Ga2O3 (amorphous), O atom (bonded to 3 Ga at 1.83 to 1.92 Å) (the higher in coupling of 2 such), defect-free, quenched sample 5 / r2SCAN meta-GGA (remark: such values missed their lab check; a learned potential made the glass) / quadrupole coupling C_Q of ¹⁷O 6.21 MHz / field-gradient asymmetry η 0.25
the reaction Al(CH3)2Cl* → Al(CH3)2* + Cl* on Al-terminated Al3Ta(110) precovered with 5.7 I per nm², 1.4 nm² cell / optB88-vdW//rev-vdW-DF2 (remark: the same calculation in rev-vdW-DF2 missed its lab check on clean surfaces' barriers; the layer rearranges into a higher form than its reference, and a lower one may exist; any barrier to entering the layer is left out) / energy of the transition state relative to the gas-phase reactant -0.52 eV